formula & symmetry & functional & remark & calculated bandgap energy [eV] \\
\hline
BaVRuO6 & P312 & DFT (r2SCAN) & not the ground state & 0.46 \\